First-principles data

Task: estimate the DFT-r2SCAN result for Au₄Ge₅P₃ (P1).
Answer: shear modulus G 33 GPa and elastic modulus (E) 88 GPa

Q: What does DFT-r2SCAN give for BiAlTeO₆ (0001) (P-31c) (remark: may be polar)?
A: The surface energy σ is 2.4 J m-2.

Q: What does DFT-HSE06 give for Al₂V₄O₉ (P-3c1)?
A: The theoretical min. direct gap is 2.22 eV.

Task: estimate the DFT-r2SCAN result for AgTiO₂F perovskite.
Answer: net magnetic moment μ 0.0 Bohr magnetons per atom

Task: estimate the DFT-HSE06 result for AgMg₂GaSe₄ (Pmn2₁).
Answer: net magnetic moment μ 0.0 Bohr magnetons per atom

Task: estimate the DFT-r2SCAN result for Ti4In2N (I41/amd).
Answer: ΔEf -0.8 eV atom⁻¹

Q: What does r²SCAN+rVV10 give for Cs₃CaSn₂Br₉ (Pnma)?
A: The net magnetic moment μ is 0.0 Bohr magnetons per atom.

Q: What does DFT-r2SCAN give for Ti₆PdGe (Pm-3) (remark: the magnetic order is undecided)?
A: The net magnetic moment μ is 0.1 Bohr magnetons per atom.

Q: What does DFT-r2SCAN give for TaCo₃ (P6₃/mmc)?
A: The net magnetic moment μ is 0.5 Bohr magnetons per atom.

Q: What does DFT-r2SCAN give for MoIrPt2 (C2/m)?
A: The shear modulus G is 136 GPa and the elastic modulus (E) is 356 GPa.

Task: estimate the DFT-r2SCAN result for ScHf₆N₉ (P-31m).
Answer: bulk modulus B0 171 GPa

Task: estimate the DFT-r2SCAN result for UReB₄ (P-3m1).
Answer: ρ 12.70 g/cm3, cohesive energy 6.63 eV atom⁻¹ and N(EF) 0.455 per eV per atom

Task: estimate the DFT-HSE06 result for LiYMgN₂ (P3m1).
Answer: theoretical min. direct gap 3.98 eV and theoretical band gap including spin-orbit coupling 3.19 eV

Q: What does band alignment (HSE06, as a correction to r²SCAN+U) give for Ra₃Mo₂O₉ (0001) (R-3m) (remark: about 0.7 eV more on a face of like energy; the crystal distorts in a learned potential)?
A: The minimum carrier injection barrier from GaAs at the lowest-energy surface in HSE06 is 0.02 eV.

Task: estimate the DFT-r2SCAN result for YSc₇O₁₂ (111) (C2/c).
Answer: surface energy σ 1.1 J m-2

Q: What does DFT-HSE06 give for Ba2SnTe3 (P21/c)?
A: The cell volume per atom is 42 Å3/atom.

Q: What does r²SCAN+U give for Al₇Cr₈Sb₈PoO₄₈ (Cmm2) (remark: the magnetic order is undecided)?
A: The max. atomic moment is 2.18 Bohr magnetons, the μ_0M_s is 0.27 T, the magnitude of the spin polarization at the Fermi level is 100 % and the E(lowest non-FM order) − E(FM) is 1 meV per magnetic atom.

Task: estimate the DFT-PBEsol result for Hf₂In₄Sn (100) (P4/mbm).
Answer: work function 4.2 eV

Task: estimate the DFT-r2SCAN result for Sc₃Ru₄Al₁₂ (P6₃/mmc).
Answer: max. atomic moment 0.07 Bohr magnetons, μ_0M_s 0.02 T and magnitude of the spin polarization at the Fermi level 4 %

Q: What does HSE06 without dispersion (on r²SCAN+rVV10's structures) give for Sn2TeSe (Pmc21) (scheme: MBD-FI, parts: layers)?
A: The HSE06 interlayer binding energy without van der Waals correction is 10.9 meV Å⁻².

Task: estimate the DFT-r2SCAN result for Ba₂BiV₂O₇(PO₄) (P2₁/c).
Answer: theoretical Eg 3.5 eV

Task: estimate the r²SCAN+rVV10 result for In₄Nb₃O₆ (P-6m2).
Answer: degree of flatness of the equilibrium particle shape 2.44, surface area fraction of the dominant form on the equilibrium crystal shape 49 %, average surface energy of the equilibrium crystal shape 0.92 J m-2 and equilibrium morphology sphericity 0.81

Q: What does DFT-r2SCAN give for Ca₂GdTaO₆ (001) (P2₁/c) (remark: from the mean of two faces 1.0 eV apart; about 0.8 eV more on a face of like energy)?
A: The CBM depth below vacuum (semi-local functional) is 1.08 eV and the E_vac − E_VBM (semilocal DFT) is 5.37 eV.

Q: What does r²SCAN+rVV10 give for CsGdZnSe₃ (110) (Cmcm)?
A: The surface energy σ is 0.5 J m-2.

Q: What does DFT-r2SCAN give for Mg₁₇Zn₅Ga₂Se₂₄ (Pm)?
A: The net magnetic moment μ is 0.0 Bohr magnetons per atom.

Q: What does DFT-HSE06 give for LiTiSiO₄ (Pnma) (remark: the magnetic order is undecided)?
A: The max. atomic moment is 0.72 Bohr magnetons, the μ_0M_s is 0.00 T and the E(lowest non-FM order) − E(FM) is 0.0 meV per magnetic atom.

Task: estimate the DFT-r2SCAN result for KAgMgSiO₄ (Pc).
Answer: shear modulus G 31 GPa and elastic modulus (E) 81 GPa

Task: estimate the DFT-r2SCAN result for UCoGa₅ (P4/mmm).
Answer: net magnetic moment μ 0.0 Bohr magnetons per atom

Task: estimate the DFT-HSE06 result for Ca₉In₁₀Si₁₂O₄₈ (F222).
Answer: theoretical Eg 4.5 eV

Q: What does HSE06, as a correction to r²SCAN give for GdTaO₄ (010) (C2/c)?
A: The EA (HSE06) is 2.73 eV and the IP_HSE06 is 8.48 eV.

Q: What does DFT-r2SCAN give for Mg2VB5 (R-3m)?
A: The ΔEf is -0.4 eV atom⁻¹.

Task: estimate the DFT-HSE06 result for Ba2AgP (Fm-3m).
Answer: theoretical Eg 0.6 eV